formula	system	functional	remark	result
one He atom on free-standing monolayer 1H-WS2 with a vacancy of one W and three of its S neighbours (cut from the upper face)	-	RPBE-D3(0) on r²SCAN+rVV10 geometries	r2SCAN+rVV10 missed its lab check on the few such cases measured; the defect has reconstructed, with an atom moved to another site	physisorption energy on the upper side, negative if bound -0.035 eV; adsorption energy (in its physisorption well on the way out below, negative if bound) -0.041 eV
C/W(100)	1.2 carbon atoms per square nanometre, energetically most favourable site	r²SCAN+rVV10 on rescaled rev-vdW-DF2 geometries	the same calculation in rev-vdW-DF2 missed its lab check on pure metals	adsorption energy of carbon with respect to gaseous CH4 less 2 H2 (negative values are exothermic) -0.10 eV